Simulation summary

[PBEsol ΔSCF on r2SCAN+rVV10 geometries] (101) face of alpha-cristobalite SiO2 carrying 4.9 hydroxyls per square nanometre as single silanols, C atom (in C4H10AlO4; bonded to 3 H and Al) of the adsorbed product of the step O-AlMe(OiPr)* + O3 → O-AlMe(OCMe2-OOOH)* (earlier: AlMe2(OiPr) monomer binds at O-H and loses Me as CH4), adsorption density 0.61 nm⁻² (remark: not checked against measurements; the product may have lower forms): shift in C 1s binding energy from that of C bonded to 3 H and Al in dimethylaluminum isopropoxide (DMAI) vapor = -0.62 eV